Simulation summary

aqueous cleavage of the Si-P bond of SiF3-PH2 (a cluster model of phosphorus-doped silicon) by HF, explicit solvation by 3 further H2O, 1 mol dm⁻³ etchant, by an associative mechanism
functional: ωB97M-V/C-PCM//B3LYP-D4
remark: this method missed its lab check
relative Gibbs energy of the pre-reactive complex (25 °C, separated reactants as zero): 36.9 kJ mol⁻¹
relative Gibbs free energy of TS1 (Si-F bond forming and 2 H transfers, 25 °C, separated reactants set to zero): 42.6 kJ mol⁻¹
G(first intermediate, adduct) − G(separated reactants) at 25 °C: 20.2 kJ mol⁻¹
Gibbs free energy change from the isolated reactants to the second transition state (involving 2 H transfers) at 25 °C: 42.6 kJ mol⁻¹
relative free energy at 25 °C of the adduct formed as the second intermediate, with the sum of the isolated reactants set to zero: -14.6 kJ mol⁻¹
free energy of the Si–O bond-forming transition state TS3 relative to the isolated reactants at 25 °C: -9.0 kJ mol⁻¹

chlorinated α-Al2O3(0001), with 5.1 terminal Cl and 5.1 bridging OH per nm², C atom (in C9H24HfN3; bonded to 2 H, N and C; one of 3 alike) of the adsorbed product of the step O-H* + Hf(NEtMe)4 → O-Hf(NEtMe)3* + HNEtMe, coverage 0.73 per nm²
functional: HSE06 ΔSCF on r2SCAN+rVV10 geometries
remark: not checked against measurements; the product may have lower forms
C 1s BE shift from C with 2 H, N and C as bonded neighbors in TEMAH vapor: 1.47 eV

the reaction Si2H6* + F* → SiH3SiH2* + HF* on Ru(0001) precovered with 11.8 F per nm², 1.02 nm² cell
functional: optB88-vdW//rev-vdW-DF2
remark: the same calculation in rev-vdW-DF2 missed its lab check on clean surfaces' barriers; it may split as it lands; only an estimate, as no saddle converged
ΔE‡ from the separately adsorbed reactants: 0.85 eV

amorphous oxide of In and Ga in the atomic ratio 1:5, O atom (bonded to 3 Ga at 1.80 to 2.01 Å), pristine structure from quench run 7
functional: LAK on r2SCAN geometries
remark: such values missed their lab check; a learned potential made the glass
¹⁷O quadrupole coupling C_Q (eQV_zz/h): 5.39 MHz

F-43m phase of SiGe with Mn-for-Si substitution at 6.25% of the Si positions (doping level 1.5×10²¹ cm⁻³), ordered alloy supercell, periodic charge-neutral doping, pristine r2SCAN lattice constants, SOC not included
functional: LAK on r2SCAN geometries
remark: not checked against measurements; its carriers are neither clearly free nor bound
ΔE_C on doping (host-core aligned): 0.093 eV
band-unfolding weight of the CBM state: 79 %
CBM weight on Mn: 16 %
minority-minus-majority spin splitting of the conduction band minimum (CBM): -0.187 eV

amorphous Ga-Zn oxide (Ga:Zn = 1:2), O atom (bonded to 3 Ga; 2.96 Å from the defect) at an O vacancy with one H 3.8 Å away (charge -1; as H on metal; the missing O was bonded to 2 Ga and 1 Zn; the metals nearest to the vacant site are Zn at 1.7 Å, Ga at 1.8 Å, Zn at 2.1 Å, Zn at 2.4 Å and Zn at 2.8 Å)
functional: LAK on r2SCAN geometries
remark: such values missed their lab check; a learned potential made the glass; metals trap two of the electrons, and in HSE06 such forms are almost never as stable as charge +1
¹⁷O quadrupole coupling C_Q (eQV_zz/h): 5.66 MHz

ligand-dissociation step Ni(cyclo[CCHCHCHCH])(CH2CHCH2)* ⟶ Ni(CH2CHCH2)* + cyclo[CCHCHCHCH]* at the Ni(111) surface
functional: harmonic transition-state theory on rev-vdW-DF2
remark: this method missed its lab check on barriers; an adsorbate's ring lies on the surface, and has nearly left its metal; no saddle, and the path may rise further
log10 k_fwd (s⁻¹) at 200 °C: 4.4
log10 k_fwd (s⁻¹) at 300 °C: 6.0
log10 k_fwd (s⁻¹) at 400 °C: 7.1

Br/Si(100)-(2×1) with Br-Si-Si-Br dimers, etch step (*Si)2SiBr2 + H2O(g) → (*Si)SiBr2(OH) + *SiH (H2O breaking the Si-Si back bond; once the site has reacted with 1 Br2), computational cell spanning 1.18 nm² in the surface plane
functional: RPBE//r2SCAN+rVV10
remark: not checked against measurements; includes the strain of a crowded layer; one ligand starts as a bridge to another atom
binding energy of the reactant to the surface (negative if bound): 0.07 eV
reaction energy from separated reactants to product at the most favorable site found: -0.77 eV

monoclinic gallia, Si-for-O substitution, 3-coordinated O site next to two Ga_tet, uncharged, Si off-site in the optimized geometry
functional: HSE06
smallest eigenvalue of the on-site force-constant matrix of Si: 20.9 eV/Å²
on-site force constant of Si along the intermediate principal axis: 22.9 eV/Å²
on-site force constant of Si along the stiffest direction: 26.4 eV/Å²

amorphous In-Ga-Zn oxide (In:Ga:Zn = 4:1:1), O atom (bonded to 4 In; 2.65 Å from the defect) at an O vacancy with one H 3.7 Å away (charge -1; as H on metal; the missing O was bonded to 4 In; the metals nearest to the vacant site are Ga at 1.7 Å, In at 1.7 Å, In at 1.8 Å, In at 3.2 Å and Zn at 3.6 Å)
functional: LAK on r2SCAN geometries
remark: such values missed their lab check; a learned potential made the glass; it may ionize in a larger cell; metals trap two of the electrons, and in HSE06 such forms are almost never as stable as charge +1
¹⁷O quadrupole coupling C_Q (eQV_zz/h): -1.52 MHz

5-fold site on the GaF3(01-12) surface, ligand transfer F* + AlH(CH3)2 → H* + AlF(CH3)2, which hands H to a top Ga atom (originally bonded to 5 F), simulation cell with a 2.01 nm² cross-section parallel to the surface
functional: r2SCAN+rVV10
zero-point energy contribution to the adsorption energy prior to reaction: 0.1 eV
ZPVE correction to ΔE_rxn (separated products relative to separated reactants): 0.03 eV

amorphous oxide of Ga and Zn in the atomic ratio 5:1, O atom (neighbours Ga at 1.85 Å (which has 4 O), Ga at 1.87 Å (4 O), Ga at 1.91 Å (4 O)), quenched structure 4, no defects, broadening of 1 eV, energy axis shifted so the ZnO peak matches experiment
functional: r2SCAN with half a core hole
remark: such values missed their lab check; a learned potential made the glass
onset energy of the oxygen K-edge NEXAFS spectrum at the 0.25 Mb level: 533.31 eV
E_centroid (O K-edge XAS, 528–548 eV): 539.47 eV
O K-edge XANES peak energy (peak 1 of 4): 536.1 eV
O K-edge XAS peak position (peak 2 of 4): 538.3 eV
O K-edge XANES peak position (peak 3 of 4): 539.9 eV
position of the 4th of 4 absorption peaks at the O K edge: 547.1 eV

gas-phase dissociative electron attachment e⁻ + Fe(acac)3 → Fe(acac)2⁻ + acac, acac: acetylacetonato
functional: r2SCAN-D4//ωB97X-D3(BJ)
remark: not checked against measurements
thermochemical threshold at 0 K: 2.17 eV

surface reaction TiI4* + H* ⟶ TiI3* + HI* over Al-terminated Al3Ti(110) with 17.1 nm⁻² of preadsorbed H, 1.4 nm² of surface per periodic cell
functional: harmonic transition-state theory on r2SCAN+rVV10//rev-vdW-DF2
remark: the same calculation in rev-vdW-DF2 missed its lab check on clean surfaces' barriers; the surface itself rearranges; the layer rearranges into a higher form than its reference, and a lower one may exist; an adsorbed state may be short-lived; it may split as it lands; close to its periodic image, so may depend on the cell's size; the search may have missed a lower arrangement of the layer; may be too fast, as any rise to the separated fragments isn't counted
log10 k_fwd (s⁻¹ per site, unit coverages) at 200 °C: -2.6
log10 k_fwd (s⁻¹ per site, unit coverages) at 300 °C: 0.2
log10 k_fwd (s⁻¹ per site, unit coverages) at 400 °C: 2.1

rutile titanium(IV) oxide in P4_2/mnm, Ga-for-Ti substitution paired with an Al-for-Ti substitution, charge state -2
functional: r2SCAN
remark: such values missed their lab check, which had only other elements
initial-state Ti 2p core-level binding-energy shift relative to the perfect crystal, averaged over 2 atoms 3.1 Å from the defect center: -0.19 eV
initial-state Ti 2p core-level binding-energy shift relative to the perfect crystal, averaged over 2 atoms 4.4 Å from the defect center: -0.01 eV

bixbyite indium sesquioxide in Ia-3, W-for-In substitution paired with a C-for-O substitution, lowest-energy configuration for each charge state
functional: r2SCAN
remark: not checked against measurements
(3+/+) CTL above the VBM: 1.01 eV
shift per unit pressure of the (+3/+1) defect level measured from the valence band edge, E_T − E_V: -17 meV/GPa
pressure coefficient of E_C − ε(+3/+1): 51 meV/GPa

clean Ta(110) surface, surface Ta atom (bonded to H and 10 Ta, and to C and Al of the adsorbate; 0.1 Å above the adsorbate-free surface's top heavy atom) beside reacted AlMe2Cl (split into C2H5Al (on Ta), H (on Ta) and Cl (on Ta)), coverage 0.81 × 10¹⁴ cm⁻²
functional: r2SCAN+rVV10
remark: other products may be lower
Ta–H bond length: 2.23 Å
minimum Ta–Ta bond length: 2.79 Å
maximum Ta–Ta bond length: 3.40 Å
Ta(surface)-C(adsorbate) bond distance: 2.12 Å
Ta(surface)-Al(adsorbate) bond distance: 2.70 Å

Ti solute at the fcc Ir Σ7 (321)[-111] STGB, substitutional at Ir site, 3.62 solute atoms/nm²
functional: LAK + Landauer transport
remark: the same calculation in r2SCAN missed its lab check on pure metals' clean boundaries; the solute hardly binds there; the solute's site lies off the boundary plane; may not be converged
additional specific resistance due to the solute: 0.112 fΩ m²
specific resistance: 0.929 fΩ m²
average electron reflection coefficient: 64.7 %
G/A (Landauer): 0.6968 ×10¹⁵ S/m²

amorphous InGaZnO4 with 6.9 OH per nm², band of the Ga-O stretch of O bonded to Ga and W (one mode per cell) at the reacting site before the step O-WF5* + H2O → O-WF4(OH)* + HF (earlier: WF6 binds at O-H and loses F as HF), 1.2 nm² cell
functional: r2SCAN+rVV10
remark: one small patch, and a learned potential made the glass; less sure, as it couples to atoms that were held
contrib. of named motion to band: 72 %

product complex of the gas-phase silylation Ru(CH2CHCH2)2(cod) + SiH4 → Ru(CH2CHCH2)(SiH3)(cod) + CH3CHCH2, singlet; cod: 1,5-cyclooctadiene
functional: PBE0-D3(BJ)//ωB97X-D3(BJ)
remark: not checked against measurements
relative enthalpy at 298 K (vs. separated reactants): -41.5 kJ mol⁻¹

β-Si3N4(0001) (NH2: 6.0 nm⁻², NH: 6.0 nm⁻²), band of the antisymmetric Si-N stretch of NH2 bonded to two Si (one mode per cell) at the reacting site after the step N-MoCl4* + NH3 → N-MoCl3(NH2)* + HCl (earlier: MoCl5 binds at N-H and loses Cl as HCl; one surface proton had also moved), cell covering 1.5 square nanometres
functional: rev-vdW-DF2
remark: not checked against measurements; the product may have lower forms; less sure, as it couples to atoms that were held
per-cell infrared absorption intensity for light polarized normal to the surface: 0.9 km/mol

pristine p(2×2)-reconstructed Ge(100) with buckled dimers, N atom (bonded to 2 C and Si, and to Ge of the surface; one of 2 alike) of intact adsorbed SiH(NMe2)3, coverage 0.78 × 10¹⁴ cm⁻²
functional: r2SCAN ΔSCF on r2SCAN+rVV10 geometries
remark: not checked against measurements
N 1s core-level shift relative to N bonded to 2 C and Si in gas-phase SiH(NMe2)3: 1.35 eV
initial-state contribution to the N 1s core-level shift relative to N bonded to 2 C and Si in gas-phase SiH(NMe2)3: 3.64 eV
final-state contribution to the N 1s core-level shift vs. N bonded to 2 C and Si in gas-phase SiH(NMe2)3: -2.29 eV

α-cristobalite SiO2(101) with a single-silanol density of 4.9 nm⁻², band of the Si-O stretch of OH bonded to Hf and Si (one mode per cell) at the reacting site before the step O-HfCl3* + N2H4 → O-HfCl2(NHNH2)* + HCl (earlier: HfCl4 binds at O-H and loses Cl as HCl), cell covering 1.6 square nanometres
functional: PBEsol
remark: not checked against measurements; less sure, as it couples to atoms that were held
per-cell infrared absorption intensity for light polarized normal to the surface: 27 km/mol

(Ga, Y)-codoped w-AlN with Ga on 16.7% and Y on 16.7% of cation sites, fully relaxed, one Al32Ga8Y8N48 SQS, uniform switching through the layered hexagonal (P6_3/mmc) structure
functional: HSE06 on r2SCAN+rVV10 geometries
remark: not checked against measurements
transition-state energy for polarization switching, relative to the initial polar state: 257.0 meV per formula unit

bond-breaking step that turns adsorbed CH2CHNH2 into adsorbed CHCHNH2 plus hydrogen adatom on Co/Si-terminated CoSi2(110)
functional: RPBE//rev-vdW-DF2
energy barrier for the surface reaction from the adsorbed initial state: 1.12 eV
E_TS relative to the gas-phase reactant: 0.48 eV

otherwise H-covered 4H-SiC(0001) with bilayer steps, reaction CH3* + H* → CH4(g) (recombinative desorption) at an atom of a step's edge and a top atom bonded to it (C-CH3 and Si-H), 2.62 nm² cell
functional: HSE06-D3(BJ)//r2SCAN+rVV10
remark: not checked against measurements
energy of reaction to the separated products: 1.94 eV

reaction chd* → cyclo[CH2CHCHCHCHCH]* + H* on Mo(110) precovered with 2.3 (Cp) per nm², 1.75 nm² cell, chd: 1,3-cyclohexadiene
functional: harmonic transition-state theory on r2SCAN+rVV10//rev-vdW-DF2
remark: the same calculation in rev-vdW-DF2 missed its lab check on clean surfaces' barriers; may be too fast, as any rise to the separated fragments isn't counted
log10 k_fwd (s⁻¹) at 200 °C: 12.0
log10 k_fwd (s⁻¹) at 300 °C: 12.3
log10 k_fwd (s⁻¹) at 400 °C: 12.5

amorphous In-Ga-Zn-O (In:Ga:Zn = 5:1:3), hydroxyl's O at an O vacancy holding two H (charge +2)
functional: HSE06 ΔSCF on r2SCAN geometries
remark: a learned potential made the glass; without the cell's charged background, about 0.2 eV higher per unit of positive charge; some sites include a lasting rearrangement of the glass
ΔE_B(O 1s) relative to the O average in the defect-free film (mean of 6 sites): 1.41 eV
O 1s BE shift vs. the defect-free film's O mean (lowest of 6 sites): 0.98 eV
highest O 1s core-level shift among 6 sites, relative to the mean O 1s binding energy of the defect-free film: 1.68 eV
mean O 1s binding energy of the 3 sites bound to 3 In minus that of all O atoms in the defect-free film: 1.26 eV
ΔBE(O 1s) vs. the defect-free film's O mean, avg. of the 3 sites bonded to 1 In + 2 Zn: 1.57 eV

2H-molybdenum(IV) sulfide, H interstitial paired with a Cl-for-S substitution, 2H phase, experimental lattice parameters, -1 charge state, Cs symmetry
functional: PBEsol
H–Mo separation averaged over 2 neighbours of the defect's hydrogen atom (72-site supercell, single-k-point sampling): 1.830 Å

amorphous In-Ga-Zn-O (In:Ga:Zn = 2:1:3), In atom (with a share of the trapped electrons; neighbours O at 2.10, 2.17 and 2.28 Å; nearest metal Ga at 2.66 Å; 1.72 Å from the defect) at an O vacancy with one H 3.6 Å away (charge -1; as H on metal; the missing O was bonded to 1 In, 2 Ga and 1 Zn; the metals nearest to the vacant site are Ga at 1.3 Å, In at 1.7 Å, Zn at 2.7 Å, Ga at 3.1 Å and Zn at 3.3 Å)
functional: r2SCAN
remark: a learned potential made the glass; metals trap two of the electrons, and in HSE06 such forms are almost never as stable as charge +1
change in atomic-sphere s occupancy Δn_s (same atom, with the defect minus without): 0.15

AlN(10-10) passivated with one OH group on every outermost Al and one H atom on every outermost N, band of the bend of NH bonded to three Al (the 3rd highest in wavenumber of 3 such; 2 modes per cell) at the reacting site after the step O-H* + MoO2Cl2 → O-MoO2Cl* + HCl, cell covering 0.9 square nanometres
functional: r2SCAN+rVV10
remark: the product may have lower forms
contrib. of named motion to band: 54 %

aqueous Sn(OH)3-OSn(OH)3 + F⁻ reaction (Sn–O cleavage, SnO2 cluster model), extra explicit waters: 6, etchant: 1 M, path: new group binds to the metal first
functional: ωB97M-V/C-PCM//B3LYP-D4
remark: this method missed its lab check; the change with temperature is unreliable; rough, as its top isn't a saddle; the metal has fewer neighbors than in many solids, so may react far more easily than its film; the metal may hold too few waters; ωB97M-V's barriers on metals are below measured ones; forms with a further bridge, which can be much lower, were left out
log10(k_Eyring/s⁻¹) per bond at 80 °C with 1 mol/L etchant: 5.6